* trigonal Cd₃S₂Se [P3m1], (112̄0) surface, 8.5 Å film: LDA theoretical electronic band gap 1.4 eV
* karelianite (vanadium(III) oxide), (0001) surface, 9.5 Å film: PBE mean density of states in a window of roughly ±0.2 eV centred on E_F 0.493 states/eV per atom, spin polarization P close to the Fermi level 71.55 %, maximum atom-resolved spin moment 2.021 μ_B